First-principles data

- BeTe (space group F-43m), inclusion of four hexagonally stacked layers on (111), both faces together: PBEsol on r2SCAN geometries step in an electron's potential energy across the fault (going towards the cation face) -0.094 eV